## Co₆NiSi₇ (C2/m, no. 12), neutral Co monovacancy (site 2 of 3), 28-atom cell, from the pure elements
PET-OMat-S (machine-learned potential) results
defect formation enthalpy ΔH_f: 0.63 eV

## RhPt₈Pd₂(100) (C2/m, no. 12), 6.8 Å film
HSE12s results
density of states within about 0.2 eV of the Fermi energy: 0.684 states/eV per atom

## Ta₄NbMo₂C₇ (Cm, no. 8)
r2SCAN+SOC results
density of states within about 0.4 eV of the Fermi energy: 0.384 states/eV per atom

## CrPt2Al (P4/mmm), neutral Al-on-Cr antisite, 32-atom cell
r2SCAN meta-GGA results
density of states within about 0.4 eV of the Fermi energy: 0.415 states/eV per atom
spin polarisation of the electronic states near the Fermi level: 36.24 %
total spin magnetic moment of the cell: 27.97 Bohr magnetons
largest atomic spin magnetic moment: 3.559 Bohr magnetons

## HfMn₂P₂ (I4/mmm, no. 139)
DFT (PBEsol) results
volume: 12.8 Å³ per atom

## SiGeC₄N₈ (P4̄3m, no. 215)
DFT-LDA results
calculated band-gap energy: 4.38 eV

## Sr₂Pd₄GeBi₃ (P4̄m2, no. 115), neutral Pd-on-Bi antisite defect (5-fold site), 30-atom cell
HSE06 hybrid DFT results
density of states within about 0.4 eV of the Fermi energy: 0.439 states/eV per atom

## D019 Mn₃Ga
HSE03 results
remark: not the ground state
density of states within about 0.4 eV of the Fermi energy: 0.568 states/eV per atom
spin polarisation of the electronic states near the Fermi level: -52.20 %
largest atomic spin magnetic moment: 4.056 Bohr magnetons
experimental value: ordered moment 2.4 μB (D0_19, for Mn)